Calculated properties

r²SCAN run on half-Heusler IrTiAs finished: E_form = -0.97 eV atom⁻¹
r²SCAN run on bismuth metaphosphate (BiP3O9) (space group P2_1/c, monoclinic) finished: ωLO,max = 1322 1/cm
r²SCAN run on AlMg14CuO16 (space group Pmmm, orthorhombic) finished: cV(298 K) = 0.862 J g⁻¹ K⁻¹
r2SCAN+rVV10 run on LaPS4 (space group I41/acd) finished: La-projected ⟨ωph⟩ = 106 1/cm, P-projected ⟨ωph⟩ = 415 1/cm, S-projected ⟨ωph⟩ = 244 1/cm
HSE06 with spin–orbit coupling run on MgGeAs2 (space group I-42d) finished: ni(900 K) = 2e+15 cm^-3
r2SCAN with spin–orbit coupling run on In2Sr3O6 (space group I4/mmm, tetragonal), p-type transport finished: S at carrier concentration 1e+18 cm⁻³ and T = 600 K = 641 μV K⁻¹, S at carrier concentration 1e+19 cm⁻³ and T = 600 K = 443 μV K⁻¹, S at carrier concentration 1e+20 cm⁻³ and T = 600 K = 248 μV K⁻¹, S at carrier concentration 1e+21 cm⁻³ and T = 600 K = 83 μV K⁻¹
r²SCAN run on Ba3P6O6N8 (space group P-3, trigonal) finished: Ba-projected ⟨ωph⟩ = 97 1/cm, P-projected ⟨ωph⟩ = 595 1/cm, O-projected ⟨ωph⟩ = 489 1/cm, N-projected ⟨ωph⟩ = 662 1/cm
r²SCAN run on GaTi4C2 (space group Cmcm, orthorhombic) finished: pressure derivative of the highest mode frequency = 3.9 cm-1/GPa, Grüneisen parameter of the highest-frequency mode = 1.10, minimum mode Grüneisen parameter for frequencies at or above 50 cm-1 = 0.9, incompressibility = 178 GPa
r2SCAN with spin–orbit coupling run on Zn2Cu2Ca3P4 (space group P-3m1, trigonal) (remark: The undoped crystal's own electrons and holes change the coefficient by 10 μV/K or more up to 10¹⁸ per cm³ at 300 K, up to 10¹⁹ at 600 K and up to 10²⁰ at 900 K, and the second set's often at heavier doping and lower temperature too. Those values hang on the gap, and on giving electrons and holes the same relaxation time. r2SCAN usually makes a gap too narrow. HSE06 gives these bands a gap of 0.64 eV) finished: ratio of a-axis electrical conductivity to relaxation time at 300 K without doping = 0.14 ×10¹⁸ per Ω m s, ratio of a-axis electrical conductivity to relaxation time at 600 K without doping = 2.1 ×10¹⁸ per Ω m s, ratio of a-axis electrical conductivity to relaxation time at 900 K without doping = 6.3 ×10¹⁸ per Ω m s, σc/τ (undoped, 300 K) = 0.037 ×10¹⁸ per Ω m s, σc/τ (undoped, 600 K) = 0.43 ×10¹⁸ per Ω m s, σc/τ (undoped, 900 K) = 1.0 ×10¹⁸ per Ω m s
r²SCAN run on SnCrCuS4 (space group Imma, orthorhombic) finished: average second-order on-site IFC of Cu atoms = 61 N/m, average second-order on-site IFC of Cr atoms = 182 N/m, average second-order on-site IFC of Sn atoms = 183 N/m, average second-order on-site IFC of S atoms = 147 N/m
r²SCAN run on Ca3(BO3)P (space group P63/mmc) (remark: without LO-TO splitting) finished: highest-frequency Γ mode without LO–TO splitting = 1307 1/cm
r²SCAN run on Y3Si6N11 (space group P4bm) finished: ε_inf = 4.83, ε_ionic = 8.84, index of refraction (n) = 2.20, birefringence Δn = 0.047, electronic zero-frequency reflectivity R(0) = 0.140, high-frequency polarizability α∞ = 31.8 Å³ per formula unit